{"formula": "hexagonal SiC (4H, P6₃mc) with 3.0×10²¹ Al atoms/cm³ occupying 6.25% of the C positions", "case": "neutral impurity under periodic boundary conditions, hexagonal-layer site surrounded by 4 Si, site-symmetry group 3m, cell held at the undoped r2SCAN lattice, without spin-orbit coupling", "xc": "r²SCAN", "remark": "not checked against measurements; another form is close in energy, and other methods may prefer it; the conduction band edge is ill-defined", "shift on doping of the fourth-lowest level into which the conduction band edge splits (majority spin) [eV]": 0.015, "spectral weight of the fourth-lowest level into which the conduction band edge splits (majority spin) [%]": 11, "shift on doping of the fifth-lowest level into which the conduction band edge splits (majority spin) [eV]": 0.210, "spectral weight of the fifth-lowest level into which the conduction band edge splits (majority spin) [%]": 9.0, "shift on doping of the sixth-lowest level into which the conduction band edge splits (majority spin) [eV]": 0.389, "spectral weight of the sixth-lowest level into which the conduction band edge splits (majority spin) [%]": 29}
{"formula": "hexagonal SiC (4H, P6₃mc) with 3.0×10²¹ In atoms/cm³ occupying 6.25% of the Si positions", "case": "neutral impurity under periodic boundary conditions, hexagonal-layer site surrounded by 4 C, site-symmetry group 3m, cell held at the undoped r2SCAN lattice, without spin-orbit coupling", "xc": "r²SCAN", "remark": "not checked against measurements; another form is close in energy, and other methods may prefer it; its carriers are neither clearly free nor bound", "shift on doping of the fourth-lowest level into which the conduction band edge splits (minority spin) [eV]": 0.588, "spectral weight of the fourth-lowest level into which the conduction band edge splits (minority spin) [%]": 9}
{"formula": "hexagonal SiC (4H, P6₃mc) with 1.0×10²¹ Ge atoms/cm³ occupying 2.08% of the C positions", "case": "neutral impurity under periodic boundary conditions, cubic-like (k) site surrounded by 4 Si, site-symmetry group 3m, cell held at the undoped r2SCAN lattice, without spin-orbit coupling", "xc": "TASK on r2SCAN geometries", "remark": "not checked against measurements; another form is close in energy, and other methods may prefer it", "shift on doping of the fourth-lowest level into which the conduction band edge splits [eV]": 0.302, "spectral weight of the fourth-lowest level into which the conduction band edge splits [%]": 8}
{"formula": "2H-WS2 (P63/mmc) with a substitutional Cl_S density of 7.7×10²⁰ cm⁻³ (2.08% of the S sublattice)", "case": "ordered uncharged dopants in a bulk layered crystal, r2SCAN+rVV10-optimized lattice of the undoped material, spin-orbit effects ignored", "xc": "LAK on r2SCAN+rVV10 geometries", "remark": "not checked against measurements; its carriers are neither clearly free nor bound", "shift on doping of the fourth-lowest level into which the conduction band edge splits (majority spin) [eV]": 0.006, "spectral weight of the fourth-lowest level into which the conduction band edge splits (majority spin) [%]": 25}
{"formula": "bromine-doped 2H-MoS2 (P63/mmc) at a doping concentration of 2.3×10²¹ cm⁻³ (6.25% of S sites)", "case": "ordered uncharged dopants in a bulk layered crystal, r2SCAN+rVV10-optimized lattice of the undoped material, spin-orbit effects ignored", "xc": "TASK on r2SCAN+rVV10 geometries", "remark": "not checked against measurements; its carriers are neither clearly free nor bound; the conduction band edge is ill-defined", "shift on doping of the fourth-lowest level into which the conduction band edge splits (majority spin) [eV]": 0.056, "spectral weight of the fourth-lowest level into which the conduction band edge splits (majority spin) [%]": 11}